Simulation summary

Crystal  Space group  Case  Theory  Result
Ge₂STe  Cc, #9  v_S⁰ defect, 32-atom cell  MS1  calculated highest occupied to lowest unoccupied eigenvalue gap 0.000 eV
MgCuAs(112̄0) surface  P3m1, #156  6.2 Å film  DFT (PBEsol)  E_vac − E_CBM 4.61 eV
Hf6Fe5Co  Immm  -  r2SCAN meta-GGA  softest optical mode frequency at q = 0 (negative if unstable) 85.57 cm^-1
Ga₈PAs₇  Cm, #8  Si_Ga defect (site 2 of 8), 1 in 16  N12  calculated largest gap near E_F 0.494 eV; calculated highest occupied to lowest unoccupied eigenvalue gap 0.000 eV